Computed values

monoclinic HfO2 [P21/c], S_{O} defect, O site with 3 Hf ligands, mean bond length 2.08 Å, net spin moment 1 μB when the charge is +3 and 0 μB when it is +2 by r2SCAN (remark: it has rearranged away from the named sites; one charge is never the lowest (negative U)) → generalised configuration coordinate offset ΔQ between the +3 and +2 charge states 5.43 amu^½ Å, largest atom displacement on changing charge state, +3/+2 0.45 Å